Computed values

HSE06 gives v_S⁰ (site 1 of 3) in Cd3Mg2S3Te2 (Cm) (supercell of 30 atoms) a calculated widest DOS gap near the Fermi level E_F of 1.208 eV and a calculated gap between the highest occupied and lowest unoccupied levels of 1.208 eV.

TM predicts that the ordered Rb2Se0.5Te0.5 (11-20) surface (R-3m) (thickness t = 5.8 Å) (remark: doubtful: it includes the strain energy of another functional's geometry) has a surface energy σ of 0.21 J/m².